hydroxylated α-Al<sub>2</sub>O<sub>3</sub>(0001) termination with 15.3 μ-OH/nm², C atom (in C13H17HfO; bonded to 3 H and C; C-C 1.50 Å) of the adsorbed product of the step O-H* + Hf(MeCp)2Me(OMe) → O-Hf(MeCp)2(OMe)* + CH4, surface concentration Γ = 0.73 nm⁻² by r²SCAN ΔSCF on r²SCAN+rVV10 geometries (remark: not checked against measurements; the product may have lower forms) → initial-state part of the C 1s shift (relative to C bonded to 3 H and C in gaseous Hf(MeCp)2Me(OMe)) -0.45 eV
bare MgO(100), C atom (bonded to O and Mo; one of 5 alike) of intact adsorbed Mo(CO)6, coverage 0.71 per nm² by r²SCAN ΔSCF on r²SCAN+rVV10 geometries (remark: not checked against measurements; a bond of the surface opens) → initial-state part of the C 1s shift (relative to C bonded to O and Mo in gaseous hexacarbonylmolybdenum) -1.10 eV